- RbZnP (space group #187): LDA computed Eg (direct) 0.783 eV
- W4S4Te3Se (space group Cm), -2.4% uniaxial strain along [010]: PET-MAD-S 1.6+D3(BJ) (machine-learned potential) cell volume per atom 20.6 Å³/atom